- SrPdPtBi$_2$(001) slab (P2$_1$/m, monoclinic), outermost layer a half layer of Sr, subsurface Pd: r²SCAN+rVV10 work function 2.6 eV
- Gd2Zn(SO4)2(TeO3)2 (P-1), Gd and Zn on each other's sites, charge: 0: DFT (r2SCAN) energy to exchange two nearby atoms 2.26 eV
- barium squarate (BaC$_4$O$_4$) (I4/mcm, tetragonal), (100) surface, outermost layer 2 O, subsurface 2 C: DFT (r2SCAN) filled surface states above valence top 0.20 eV, tensile surface stress averaged over directions 0.0 N/m
- Nb$_2$CSe$_2$ (R$\bar{3}$m, rhombohedral): r²SCAN+rVV10 formation energy -0.9 eV per atom
- SrBiO$_2$Br(130) slab (Cmcm, orthorhombic), outermost layer BiO$_2$Br, subsurface Sr: DFT (r2SCAN) tensile surface stress averaged over directions 0.4 N/m
- Co$_6$GaAl$_5$ (Cmmm, orthorhombic), Al–Ga exchange defect, charge: 0: DFT (r2SCAN) energy to exchange two nearby atoms -0.01 eV
- B2 AuZn(100) slab, outermost layer a half layer of Zn, subsurface Au: DFT (r2SCAN) tensile surface stress averaged over directions 1.4 N/m
- m-zirconium dioxide, Si–Si complex ($\mathrm{Si_{Zr}}$–$\mathrm{Si_{Zr}}$): hybrid DFT (HSE06) transition level above valence band (+1/0) 0.91 eV, transition level below conduction band (+1/0) 4.30 eV
- Fe$_{0.5}$Ti$_{1.5}$O$_3$ (R$\bar{3}$c, rhombohedral), random solid solution: r²SCAN+U mixing energy -69.2 meV/atom, interaction parameter -0.922 eV per shared site, density 4.59 g/cm³, volume above Vegard's law 0.3 %
- Ga$_2$Al$_4$O$_9$(0001) slab (P$\bar{3}$c1, trigonal), outermost layer Ga, subsurface 3 O, from the bulk band edges: DFT (r2SCAN) electron affinity 1.1 eV
- beta-Si3N4 (P63/m), B on Si's site next to interstitial O: hybrid DFT (HSE06) (remark: B_Si–O_i(+1) can rearrange into a lower defect; B_Si–O_i can rearrange into a lower defect) net spin moment (charge +1) 0 μB
- ordered Hf$_{0.875}$Zr$_{0.125}$O$_2$ (P1, triclinic), Zr-site Al ($\mathrm{Al_{Zr}}$): r²SCAN with HSE06 band edges (remark: further charges may be stable) emission width at 300 K (electron capture at charge 0) 0.73 eV